DFT results

Q: What does DFT (r2SCAN) give for Ge in Si(001) at −4% strain under Bi at Δμ = −0.15 eV?
A: The surface energy is 0.813 J/m², the clearing potential is -0.837 eV, the distance to a phase boundary is 0.40 eV and the segregation energy is -0.0891 eV.

Q: What does DFT (r2SCAN) give for the (001) surface of Si-containing Ge at +1% strain and a relative Bi chemical potential of −0.05 eV?
A: The surface energy is 0.365 J/m², the clearing potential is -0.747 eV, the mean surface stress is -0.261 N/m, the distance to a phase boundary is 0.70 eV and the segregation energy is 0.0779 eV.